Calculated properties

PBEsol+SOC run on TaRhCo in P6_3/mmc, hexagonal, +3% isotropic strain within the (0001) plane finished: density of electronic states g(E) within roughly 0.2 eV on either side of the Fermi level = 0.987 states/eV per atom
PET-OMat-S (machine-learned potential) run on ordered EuCo2As0.5P1.5 in Amm2, orthorhombic (remark: doubtful: it relaxed to a cell whose proportions differ from the given one's by over 8%) finished: mean atomic volume = 15.8 A^3/atom
DFT (LDA) run on TaRuCoZn in F-43m, cubic finished: lowest zone-center optical phonon frequency (negative if imaginary) = 177.7 cm⁻¹
SevenNet-l3i5 (machine-learned potential) run on Li2PbF6 in P-31m finished: bulk modulus = 49 GPa
hybrid DFT (HSE06) run on ZrO2 in P42/nmc, +3% uniaxial strain along [100], other dimensions held finished: calculated direct band gap = 5.591 eV; vs experiment: ZrO2 (tetragonal, P42/nmc): smallest direct gap 5.87 eV (film, nanostructure, 5 nm layers in Al2O3 nanolaminate, Al2O3 absorption subtracted, optical transmission and reflection)
PET-MAD-S 1.6 (machine-learned potential) run on LiTiNO in P-6m2, hexagonal finished: bulk modulus = 169 GPa
DFT (PBEsol) run on MgYNO in P4/mmm, tetragonal finished: calculated bandgap energy = 0.98 eV
vdW-DF-cx run on ZnN6 in C2, monoclinic, uniaxially strained by +1% along [100] finished: calculated bandgap energy = 3.58 eV
DFT (LDA) run on Zr3Ti2Zn in P4/mmm, tetragonal finished: formation energy = -0.06 eV per atom
DFT (LDA) run on Hf3TaP4 in P3m1 finished: density of electronic states g(E) within roughly 0.2 eV on either side of the Fermi level = 0.321 states/eV per atom
PET-OMAD-S (machine-learned potential) run on TiNb2N3 in P6_3mc, hexagonal finished: lowest zone-center optical phonon frequency (negative if imaginary) = 47.09 cm⁻¹
r2SCAN+D3(BJ)-ATM run on RbB2NbO6 in R-3, rhombohedral, using the KB2NbO6 cell parameters finished: lowest zone-center optical phonon frequency (negative if imaginary) = 90.52 cm⁻¹, average ε∞ = 3.522, static refractive index n(0) averaged over directions = 1.877, birefringence n∥ − n⊥ relative to the optic axis = -0.292; vs experiment: unstrained RbB2NbO6 (phase not stated): refractive index 1.757 (at 589 nm, least principal value)
N12-SX run on MgYScPt2 in I-4m2, tetragonal, +1.5% isotropic strain within the (001) plane finished: density of electronic states g(E) within roughly 0.2 eV on either side of the Fermi level = 0.553 states/eV per atom
DFT (PBEsol) run on ordered In0.4Ga0.4Al0.2As in Imm2, orthorhombic finished: ΘD (elastic) = 294.1 K
DFT (r2SCAN) run on BaSb2Al2O7 in R32, +2.4% uniaxial strain along [11-20] finished: ΔE vs. the undeformed cell = 2.987 meV atom⁻¹, uniaxial stress σ (positive in tension) = 2.382 GPa
MACE-MPA-0 (machine-learned potential) run on Sn3Pb3Si4Ge2 in Cm, monoclinic finished: formation energy = 0.24 eV per atom